Calculated properties

We ran r2SCAN meta-GGA on Al2PdIr2FeTi2 [P-4m2] (remark: without LO-TO splitting) and found that its maximum zone-center phonon frequency (no LO-TO splitting) is 356 cm⁻¹.

When Ga5Mn2Ti [I4/mmm] is calculated with GGA-PBEsol, the formation enthalpy is -0.3 eV per atom.

We ran MACE-MPA-0 (machine-learned potential) on OsCs3S4 [I4/mmm] (remark: doubtful: it relaxed to a cell whose proportions differ from the given one's by over 8%) and found that its atomic volume is 36 A^3/atom.

When Hf3Pt2NiSi3 [P3m1] is calculated with HSE06 hybrid DFT, the effective mass of electrons is 0.87 m_0.

When carbon diselenide [P4_2/mnm] (at 1 GPa) is calculated with optB88-vdW, the atomic volume is 27 A^3/atom.

When SnPbSeTe [P4/nmm] (-0.75% biaxial strain in the (001) plane) is calculated with rev-vdW-DF2, the lattice parameter along the a axis is 4.393 Å, the unit-cell parameter c is 12.57 Å, the calculated density is 7.291 g/cc, the average nearest-neighbor distance ⟨d_NN⟩ is 3.032 Å, the shortest bond length from Pb to its first coordination sphere is 3.108 Å and the largest Pb–ligand distance in the first coordination shell is 3.221 Å.

We ran optB88-vdW on LiVPtZn [F-43m] and found that its Hill-averaged shear modulus G_H is 60.25 GPa, its Hill-averaged Young's modulus is 158.3 GPa, its elastic constant C11 is 175.9 GPa, its elastic constant C12 is 124.5 GPa, its elastic constant C44 is 105.4 GPa and its Voigt-Reuss-Hill Poisson ratio ν_VRH is 0.314.

When Au3CuHf4Ge8 [I-42m] is calculated with PET-OMat-S (machine-learned potential), the lowest zone-center optical phonon frequency (negative if imaginary) is 50.65 cm⁻¹.

We ran HSE06 hybrid DFT on PtPbO4 [P2/m] (same cell size and shape as SnPtO4) and found that its calculated energy band gap is 1.7 eV.

We ran HSE06 hybrid DFT on Co3V [P6_3/mmc] and found that its density of states within about 0.4 eV of the Fermi energy is 0.331 states/eV per atom.

We ran SevenNet-l3i5 (machine-learned potential) on KTlInF7 [Imma] (Imm2 order with 0% unlike pairs) and found that its formation enthalpy is -2.4 eV per atom.

We ran RPA@r2SCAN on delafossite AgInO2 [R-3m] (remark: doubtful: it includes the strain energy of another functional's geometry) and found that its formation enthalpy is -1.2 eV per atom.

Experimentally, unstrained Pt3Co (L1_2 ordered, Pm-3m) has an ordered moment of 1.64 μB (for Co, bulk, chemically ordered, polarized neutron scattering). When L12 Pt3Co ((110)-plane biaxial strain: -1%) is calculated with GGA-PBEsol, the density of states within about 0.2 eV of the Fermi energy is 1.330 states/eV per atom, the Fermi velocity averaged over the Fermi surface is 3.401 10⁵ m/s, the electron spin polarization in an energy window around E_F is -40.99 %, the largest local spin magnetic moment μ_spin is 1.994 Bohr magnetons, the E(ε) − E(0) is 4.619 meV atom⁻¹ and the average in-plane normal stress (+ tensile, − compressive) is -4.681 GPa.

When Au3Pd3Mn2 [Pmmm] is calculated with HSE06 hybrid DFT, the magnetic moment per atom is 1.2 Bohr magnetons per atom.

When In4CuAu4 [I-42m] is calculated with GGA-PBEsol, the lattice parameter along the a axis is 5.672 Å, the unit-cell parameter c is 11.18 Å, the calculated density is 12.10 g/cc and the average nearest-neighbor distance ⟨d_NN⟩ is 2.598 Å.

When CdNb8 [I4/mmm] is calculated with SevenNet-0 (machine-learned potential), the Hill-averaged shear modulus G_H is 9.09 GPa, the Hill-averaged Young's modulus is 26.73 GPa, the elastic constant C11 is 165.1 GPa, the elastic constant C12 is 142.1 GPa, the elastic constant C13 is 137.9 GPa and the elastic constant C33 is 174.0 GPa.